Computed values

YSrO in C2/m / r2SCAN+rVV10 / magnetization M: 0.00 μB/atom
A15 W3Si in Pm-3n, (310) surface / r2SCAN / electron work function: 4.53 eV